Computed values

Task: estimate the rev-vdW-DF2 result for an ordered monolayer of the sulfonic acid C18H38O3S (R-SO3H → RSO3* + ½ H2, R = octadecyl) on bare (110)-oriented RuAl surface (2-molecule cell, 3.19 molecules/nm²) (remark: this kind of calculation missed its lab check; r2SCAN+rVV10's magnetism here may be an artefact).
Answer: molecular layer thickness, taken as the vertical distance from the uncoated surface's top atom to the layer's top atom, H not counted 16.1 Å